Calculated properties

CCSD(T)//ωB97X-D3(BJ) predicts that the gas-phase dissociative ionization e⁻ + GeMe2(CF3) → GeMe2⁺ + CF3 + 2 e⁻ (remark: not checked against measurements) has a thermodynamic threshold (T = 0 K) of 10.10 eV.

ωB97M-V//ωB97X-D3(BJ) predicts that the gas-phase dissociative ionization e⁻ + ScCp2(SH) → ScCp2 + SH⁺ + 2 e⁻ (remark: not checked against measurements) has a thermodynamic threshold (T = 0 K) of 14.17 eV.

PBE0-D3(BJ)//ωB97X-D3(BJ) gives the gas-phase dissociative ionization e⁻ + YCp2Br → YCp2⁺ + Br + 2 e⁻ (remark: not checked against measurements) a thermodynamic threshold (T = 0 K) of 9.59 eV.

CCSD(T)//ωB97X-D3(BJ) predicts that dissociative electron ionisation of an isolated OsOCl4 molecule giving neutral OsOCl3, Cl⁺ and 2 outgoing electrons (remark: not checked against measurements; some of this molecule's thresholds have a large triples correction) has a thermodynamic threshold (T = 0 K) of 15.27 eV.

CCSD(T)//ωB97X-D3(BJ) predicts that the gas-phase dissociative ionization e⁻ + GaBr3(NHMe2) → GaBr2(NHMe2) + Br⁺ + 2 e⁻ (remark: not checked against measurements) has a thermodynamic threshold (T = 0 K) of 15.60 eV.

r²SCAN-D4//ωB97X-D3(BJ) predicts that the gas-phase dissociative electron attachment e⁻ + Hf(allyl)(NMe2)3 → Hf(allyl)(NMe2)2 + NMe2⁻ (remark: not checked against measurements) has a thermodynamic threshold (T = 0 K) of 2.88 eV.

r²SCAN-D4//ωB97X-D3(BJ) gives the gas-phase dissociative electron attachment e⁻ + InCp3 → InCp2 + Cp⁻ (remark: not checked against measurements) a thermodynamic threshold (T = 0 K) of 0.22 eV.

ωB97M-V//ωB97X-D3(BJ) predicts that the gas-phase ion-pair formation e⁻ + Mo(NMe2) → Mo⁻ + NMe2⁺ (rearranged) + e⁻ (remark: not checked against measurements) has a thermodynamic threshold (T = 0 K) of 7.32 eV.

CCSD(T)//ωB97X-D3(BJ) gives the gas-phase dissociative electron attachment e⁻ + ScCl2(NEtMe) → ScCl(NEtMe)⁻ (rearranged) + Cl (remark: not checked against measurements; spin-contaminated) a thermodynamic threshold (T = 0 K) of 4.39 eV.

B2GP-PLYP-D3(BJ)//ωB97X-D3(BJ) predicts that the gas-phase dissociative ionization e⁻ + Mo(CO)5(NMe3) → Mo(CO)5 + NMe3⁺ + 2 e⁻ (remark: not checked against measurements) has a thermodynamic threshold (T = 0 K) of 9.22 eV.

r²SCAN-D4//ωB97X-D3(BJ) gives the gas-phase ion-pair formation e⁻ + MnCp(CO)(OH2) → MnCp(CO)⁻ + H2O⁺ + e⁻ (remark: not checked against measurements; a ground state's spin is unsure) a thermodynamic threshold (T = 0 K) of 11.71 eV.

CCSD(T)//ωB97X-D3(BJ) predicts that the electron-attachment-induced cleavage of vapor-phase CuCl(PF3) into neutral Cu(PF3) and the atomic chlorine anion (remark: not checked against measurements) has a thermodynamic threshold (T = 0 K) of 1.60 eV.